Y3Pd2Cu (P-3m1) by DFT-r2SCAN → density of states within about 0.4 eV of the Fermi level 0.625 states/eV per atom